Computed values

When full-Heusler AuBa2Sb is calculated with CAM-B3LYP, the computed widest DOS gap near the Fermi level EF is 3.299 eV and the computed ε(lowest unoccupied) − ε(highest occupied) is 3.299 eV. We ran HSE06 on MgV2O6 (C2/m) (remark: doubtful: this method may have relaxed the cell to another structure than the given one) and found that its computed widest DOS gap near the Fermi level EF is 4.103 eV and its computed ε(lowest unoccupied) − ε(highest occupied) is 4.103 eV. When C(Ge) (site 3 of 3) in SnGe5Te6 (No. 6) (1-in-10 replacement) is calculated with r²SCAN50 (remark: doubtful: the step to a band edge, which was taken from another method's bands, may not hold here), the computed widest DOS gap near the Fermi level EF is 2.107 eV and the computed ε(lowest unoccupied) − ε(highest occupied) is 2.107 eV. When BiSAt (No. 11) is calculated with LDA, the computed widest DOS gap near the Fermi level EF is 1.181 eV and the computed ε(lowest unoccupied) − ε(highest occupied) is 1.181 eV.